Compound; Symmetry; Case; Theory; Remark; Result
HfIr5Al4; P4/mmm; -; BEEF-vdW; doubtful; density of states within about 0.4 eV of the Fermi energy 0.213 states/eV per atom
NbWTe4; P-3m1; v_W× defect, 48-atom simulation cell; mBEEF; doubtful: the cells may differ in a second way, such as a distortion that only some of them made, so their differences needn't come from the stated change; density of states within about 0.4 eV of the Fermi energy 0.572 states/eV per atom
SrScPd2Al; I-4m2; neutral O interstitial, 25-atom cell; HISS; -; density of states within about 0.4 eV of the Fermi energy 0.465 states/eV per atom
ordered W0.375Mo0.625; Im-3m; C_i× defect, 32-atom simulation cell; BEEF-vdW; -; density of states within about 0.4 eV of the Fermi energy 0.623 states/eV per atom
Ga4NP2Sb; Pmm2; neutral Ga vacancy (next to 2 N), 32-atom cell; HSE06; -; density of states within about 0.4 eV of the Fermi energy 0.077 states/eV per atom
TaPt7; C2/m; O_i× defect, 32-atom simulation cell; PBEsol; -; density of states within about 0.4 eV of the Fermi energy 0.767 states/eV per atom
La2PdZn4Ga3; P-4m2; Ga_La× defect, 30-atom simulation cell; rev-vdW-DF2; -; density of states within about 0.4 eV of the Fermi energy 0.441 states/eV per atom
Li2UN2; P-3m1; -; AM05+SOC; -; "density of states within about 0.4 eV of the Fermi energy 0.842 states/eV per atom; maximum atom-resolved spin moment 1.050 μB; magnitude of the largest atomic orbital magnetic moment 1.344 μB"
MoVPt2Se8; P2; -; r2SCAN+rVV10; doubtful; "density of states within about 0.4 eV of the Fermi energy 0.304 states/eV per atom; spin polarization near the Fermi level -27.55 %; maximum atom-resolved spin moment 1.533 μB"
Ba3In5; P63/mmc; -; HISS; -; density of states within about 0.4 eV of the Fermi energy 0.393 states/eV per atom
PtCuAl6; Pmmm; -; rSCAN; -; density of states within about 0.4 eV of the Fermi energy 0.305 states/eV per atom
Hf3GaN2; P63/mmc; -; HSE06; -; density of states within about 0.4 eV of the Fermi energy 0.286 states/eV per atom
V5Mn6Ga; C2/m; -; r2SCAN+rVV10; doubtful; "density of states within about 0.4 eV of the Fermi energy 0.522 states/eV per atom; spin polarization near the Fermi level 8.23 %; maximum atom-resolved spin moment 2.866 μB"
Co2Pt3Cu7; Cmmm; -; r2SCAN+rVV10; -; "density of states within about 0.4 eV of the Fermi energy 0.506 states/eV per atom; spin polarization near the Fermi level -37.33 %; maximum atom-resolved spin moment 2.111 μB"
Mg7InSn2; I4/mmm; Bi_Sn defect, 25% Bi substitution; PBEsol; -; density of states within about 0.4 eV of the Fermi energy 0.308 states/eV per atom
IrNiCu5; Cm; -; LDA; -; density of states within about 0.4 eV of the Fermi energy 0.690 states/eV per atom